- monoclinic zirconium dioxide in P2_1/c, lanthanum-niobium pair (LaZr–NbZr), charge +1, spin 1/2, about C1 symmetry, nucleus: Zr with 7 O at 2.01 to 2.50 Å, 2.21 Å from the atom with the most spin: HSE06 (remark: a lower, rearranged state exists; the isotropic part lacks core polarization) ⁹¹Zr anisotropic hyperfine coupling constant b (A∥ = a + 2b) -0.99 MHz